Within DD-r2SCAN, a vacancy of Al in alpha-Al2O3 (R-3c) (net spin 3 μB at charge +2 and 2 μB at charge +1) (remark: the same atoms are lower as another defect; from an extrapolated curve; such barriers missed their lab check, and real ones can be far lower) is found to have a classical capture barrier from the configuration-coordinate curves (hole capture at charge +1) of 0.01 eV.
Within HSE06 on r2SCAN geometries, an O atom (bonded to 2 In and 1 Zn at 1.90 to 2.09 Å) in amorphous InGaZnO4 with a low mass density of 4.75 g cm⁻³ (defect-free, quenched sample 7) (remark: such values missed their lab check; a learned potential made the glass) is found to have a quadrupole coupling C_Q of ¹⁷O of 5.04 MHz.
the reaction CH4* → CH3* + H* on Si-terminated CoSi2(111) was studied in r2SCAN+rVV10//rev-vdW-DF2 (remark: not checked against measurements), where its reaction energy (each species adsorbed separately) equals -0.37 eV.
Within r²SCAN, an In atom (with a share of the trapped electrons; neighbours O at 2.06, 2.13 and 2.32 Å; nearest metal In at 2.83 Å; 2.84 Å from the defect) at interstitial H (charge -1; as a hydroxyl; nearest metals Ga at 2.4 Å, Zn at 2.4 Å, Ga at 2.6 Å, In at 2.8 Å and Zn at 2.9 Å) in amorphous In-Ga-Zn-O (In:Ga:Zn = 2:2:1) (remark: a learned potential made the glass; it may ionize in a larger cell; metals trap two of the electrons, and in HSE06 such forms are almost never as stable as charge +1) is found to have a gain of s electrons in the atom's sphere (relative to the same atom without the defect) of 0.19.
the gas-phase dissociative ionization e⁻ + SiCpH3 → SiH3⁺ + Cp + 2 e⁻ was studied in PBE0-D3(BJ)//ωB97X-D3(BJ) (remark: not checked against measurements), where its thermochemical threshold energy at 0 K equals 11.08 eV.
Within LAK on r2SCAN geometries, a Zn atom (bonded to 4 O; 2.55 Å from the defect) at an O vacancy holding two H (charge +2; as one H on metal and a hydroxyl; the missing O was bonded to 2 In and 1 Ga; nearest metals Ga at 1.7 Å, In at 2.1 Å, Zn at 3.2 Å, In at 3.3 Å and Zn at 3.4 Å) in amorphous In-Ga-Zn-O (In:Ga:Zn = 5:1:6) (remark: such values missed their lab check; a learned potential made the glass) is found to have a quadrupole coupling C_Q of ⁶⁷Zn of 12.1 MHz.
Within RPBE//r2SCAN+rVV10, the removal of one surface atom as Mo(g) on H-adsorbed Mo(110) (θ = 3.6 H/nm², initially adsorbate-free surface) (0.84 nm² cell) (remark: not checked against measurements; an upper bound) is found to have a removal energy (at the easiest site found, with any ligands taken from the surface) of 6.98 eV.
The vacancy–vacancy complex (V_C–V_C) in 3C-SiC (F-43m, No. 216) (3C polytype, charge +1, spin 1/2, about Cs symmetry, nucleus: C with 4 Si at 1.87 to 2.02 Å, 3.43 Å from the atom with the most spin, mean of 2 alike) was studied in PBEsol on HSE06 geometries, where its isotropic ¹³C hyperfine coupling a equals 40.0 MHz, its axial ¹³C hyperfine coupling b (A∥ = a + 2b) equals 3.49 MHz and its net spin on the atom (in its Voronoi cell) equals 0.040 electrons.
Intact adsorbed NO on Ir(111) with one fcc-bound O atom per four top-layer Ir atoms (2×2 periodicity) (coverage 0.98 per nm²) was studied in r2SCAN on r2SCAN+rVV10 geometries, where its work function with the adsorbate equals 5.50 eV.
An F atom (in F5Mo; bonded to Mo; one of 2 alike) of reacted MoF6 (split into F4Mo (on Ni and Si) and 2 × F (on Si)) on clean NiSi(010) (Pnma setting, b the shortest axis) (coverage 0.89 per nm²) was studied in PBEsol ΔSCF on r2SCAN+rVV10 geometries (remark: not checked against measurements; the thin slab distorts; the surface is metastable, as it has a lower form; other products may be lower), where its core-level F 1s binding-energy shift (relative to F bonded to Mo in gaseous MoF6, after adding the adsorbate-free surface's work function) equals -4.67 eV.
silicon at the coincidence-lattice interface between Mo(110) and the N-terminated (000-1) face of wurtzite-structure AlN (most stable site, one solute atom per 0.84 nm², matched at 6:5 surface cells, rotated by 19.5°, AlN strained by 1.4% and -0.6%) was studied in r²SCAN (remark: an idealized interface, with no sites tried inside the AlN), where its shortest Si-Mo distance from the solute equals 2.46 Å, its shortest Si-N distance from the solute equals 2.91 Å, its shortest Si-Al distance from the solute equals 2.94 Å, its Bader charge of the Si solute equals -0.44 e and its Voronoi volume of the Si solute equals 14.7 Å³.
cubic Al (Fm-3m, No. 225) (under a constant hydrostatic pressure of 4 GPa, in tension along [100], other stresses relaxed, stress and strain counted from the hydrostatic state) was studied in r²SCAN (remark: past the first instability in r2SCAN), where its strain enthalpy (at 35% tensile strain) equals 410.5 meV/atom, its strain enthalpy (at 37.5% tensile strain) equals 452.0 meV/atom and its strain enthalpy (at 40% tensile strain) equals 492.9 meV/atom.
Within RPBE//r2SCAN+rVV10, the reaction Si(nPr)(OMe)3 → Si(nPr)(OMe)2* + OMe* (Si(nPr)(OMe)3 = trimethoxy(propyl)silane) on clean Cu(111) (1.48 nm² cell) (remark: not checked against measurements) is found to have a reaction energy (from the separated reactants to the adsorbed products, with the surface annealed) of 1.86 eV.
SF6 on Si(100)(2×1) with a single OH and a single H on each dimer, the OH groups aligned on one side of the row (coverage 0.85 per nm², intact) was studied in r2SCAN+rVV10 (remark: at best metastable, as a reacted form is lower in r2SCAN+rVV10), where its shortest nonbonded distance from adsorbate F to surface H equals 2.24 Å and its largest change in S-F bond length on adsorption equals 0.010 Å.
the reaction SiHN(CH3)2* → SiN(CH3)2* + H* on Si-terminated MnP-type RhSi(011) (axes b < a < c) was studied in harmonic transition-state theory on r2SCAN+rVV10//rev-vdW-DF2 (remark: the same calculation in rev-vdW-DF2 missed its lab check on barriers), where its log10 of the forward rate constant in s⁻¹ (200 °C) equals 6.2, its log10 of the forward rate constant in s⁻¹ (300 °C) equals 7.6, its log10 of the forward rate constant in s⁻¹ (400 °C) equals 8.6 and its log10 of the backward rate constant in s⁻¹ (300 °C, per site at unit coverages) equals 11.4.
A C atom (bonded to O and 3 C; one of 3 alike) of gaseous tris(tert-butoxy)(hydroxy)silane (Si(OH)(OtBu)3) (isolated molecule) was studied in RPBE ΔSCF on r2SCAN+rVV10 geometries, where its core-level C 1s binding energy (from the vacuum level, calibrated to one measured line) equals 291.90 eV and its core-level C 1s binding-energy shift (relative to C bonded to 4 H in gaseous CH4) equals 1.06 eV.
Within r2SCAN+rVV10, the reaction [C6H4N3]* + Ru(tmm)(CO)3 → [C6H4N3]Ru(tmm)(CO)2* + CO (Ru(tmm)(CO)3 = tricarbonyl(trimethylenemethane)ruthenium) at a full inhibitor layer of benzotriazole (bound by benzotriazole + OH* → C6H4N3* + H2O; 2.1 per nm²), less one molecule per cell, on a-SiO2 with a surface OH coverage of 4.1 per nm² (1.45 nm² cell) (remark: an unconfirmed saddle; one patch of a glass that a learned potential made; the reference layer relaxed to a lower form; the slab has a lower form) is found to have a reacting Ru-N distance at the transition state of 2.85 Å and a reacting Ru-C distance at the transition state of 2.82 Å.
Within r2SCAN with semicore states, the 18 In atoms in amorphous In-Ga-Zn oxide (In:Ga:Zn = 1:2:1) (defect-free, quenched sample 1) (remark: such values missed their lab check, which had only other elements; a learned potential made the glass) is found to have a mean size of the quadrupole coupling C_Q of ¹¹⁵In (over all) of 210 MHz, a mean size of the quadrupole coupling C_Q of ¹¹⁵In (over the 10 bonded to 5 O) of 233 MHz and a mean size of the quadrupole coupling C_Q of ¹¹⁵In (over the 8 bonded to 6 O) of 181 MHz.
Within r2SCAN+rVV10, the reaction O-H* + Hf(NEtMe)4 → O-Hf(NEtMe)3* + HNEtMe (Hf(NEtMe)4 = tetrakis(ethylmethylamido)hafnium) on amorphous Si2N2O slab bearing NH2 (1.7 nm⁻²), OH (3.4 nm⁻²) and NH (3.4 nm⁻²) (1.18 nm² cell) (remark: its edge-sharing tetrahedra may be unusually reactive; one patch of a glass that a learned potential made; the slab has a lower form) is found to have a length of the new Hf-O bond in the product of 1.98 Å.
wurtzite AlN with Zn on 8.33% of the cation sites and O on 8.33% of the anion sites (stress-free, one quasi-random Al44Zn4N44O4 cell, single domain) was studied in r²SCAN (remark: not checked against measurements), where its piezoelectric constant e33 equals 1.40 C/m², its piezoelectric constant e31 equals -0.53 C/m², its piezoelectric constant e15 equals -0.30 C/m² and its piezoelectric constant e31,f of a clamped film equals -0.93 C/m².
the gas-phase ion-pair formation e⁻ + ScMe2(OH) → ScMe(OH)⁺ + CH3⁻ + e⁻ was studied in B2GP-PLYP-D3(BJ)//ωB97X-D3(BJ) (remark: not checked against measurements), where its thermochemical threshold energy at 0 K equals 9.00 eV.
Within PBE0-D3(BJ)//ωB97X-D3(BJ), the gas-phase ion-pair formation e⁻ + AlMe2(NEt2) → AlMe2⁻ + NEt2⁺ (rearranged) + e⁻ (remark: not checked against measurements) is found to have a thermochemical threshold energy at 0 K of 8.19 eV.
the gas-phase dissociative ionization e⁻ + Ir(EtCp) → Ir⁺ + EtCp + 2 e⁻ was studied in B2GP-PLYP-D3(BJ)//ωB97X-D3(BJ) (remark: not checked against measurements; includes a large, rough spin-orbit shift; a ground state's spin is unsure), where its thermochemical threshold energy at 0 K equals 11.96 eV.
One NO molecule in amorphous silicon oxycarbide with 9% C and no H (modelled as Si42C10O64) was studied in rev-vdW-DF2 on r2SCAN+rVV10 geometries (remark: not checked against measurements; the glass is a bond-switching model; the search can miss sites where the gas takes an electron or reacts), where its solution energy at the lowest site (from the free gas, negative if bound, median over 5 cells) equals -0.33 eV.